Simulation summary

| crystal | symmetry | system | method | remark | ε_zz (z normal to the (001) plane) [%] |
|---|---|---|---|---|---|
| ordered Hf0.5Zr0.5SiO4 | I-4, #82 | +2.4% (001) biaxial strain | r²SCAN | - | -2.088 |
| CoTa2 | I4/mcm, #140 | -1% (001) biaxial strain | r²SCAN | - | 0.767 |
| BeHg3S4 | I-42m, #121 | +1% (001) biaxial strain | HSE | - | -1.312 |
| Ag3As11 | Cm | +1% biaxial strain in the (001) plane | HSE | doubtful: a label or description may not fit the structure that was computed | -0.686 |
| Li2ClI | I-42d | +1.5% biaxial strain in the (001) plane | r²SCAN | - | -2.028 |
| ordered Sc0.5Al0.5N | P4/mmm, #123 | +0.8% (001) biaxial strain | r²SCAN | - | -0.536 |
| BiMoSb | I4/mmm, #139 | +1% (001) biaxial strain | r2SCAN+D3(BJ) | - | -1.358 |
| aluminium monoxycarbide | P-4m2, #115 | -1% (001) biaxial strain | r²SCAN | - | 1.397 |
| stannite-type AZTS | - | +1% (001) biaxial strain | HSE | - | -1.214 |
| beryllium monoxide | I4/m, #87 | +1.5% (001) biaxial strain | r²SCAN | - | -0.754 |
| AgRh2Y3 | P4/mmm, #123 | +0.75% (001) biaxial strain | GGA-PBEsol | - | -0.974 |
| ordered Mg0.5Cd0.25Zn0.25O | I-42m, #121 | +1.6% (001) biaxial strain | r²SCAN | - | -2.693 |